DFT results

LAK on r²SCAN geometries gives a Ga atom (bonded to 4 O at 1.83 to 1.86 Å) in indium gallium oxide (amorphous, 1 In per 5 Ga) (defect-free, quenched sample 5) (remark: such values missed their lab check; a learned potential made the glass) a gallium-71 quadrupolar coupling C_Q of 11.2 MHz.

r²SCAN with semicore states gives a Ga atom (bonded to 4 O at 1.85 to 1.88 Å) in gallium zinc oxide (amorphous, 5 Ga per 1 Zn) (defect-free, quenched sample 6) (remark: such values missed their lab check; a learned potential made the glass) a gallium-71 quadrupolar coupling C_Q of 15.2 MHz.

r²SCAN with semicore states gives a Ga atom (bonded to 4 O at 1.81 to 1.84 Å) in amorphous multicomponent oxide with In, Ga and Zn cations in a mole ratio of 2:1:3 (defect-free, quenched sample 3) (remark: such values missed their lab check; a learned potential made the glass) a gallium-71 quadrupolar coupling C_Q of 10.6 MHz.

DFT-r2SCAN gives a Ga atom (bonded to 4 O; 2.46 Å from the defect) at interstitial H (charge -1; as a hydroxyl; nearest metals Ga at 2.5 Å, In at 2.7 Å, In at 3.0 Å, Ga at 3.1 Å and Zn at 3.1 Å) in amorphous In-Ga-Zn oxide (In:Ga:Zn = 1:2:1) (remark: such values missed their lab check; a learned potential made the glass; it may ionize in a larger cell; metals trap two of the electrons, and in HSE06 such forms are almost never as stable as charge +1) a gallium-71 quadrupolar coupling C_Q of 13.5 MHz and a quadrupolar asymmetry of 0.52.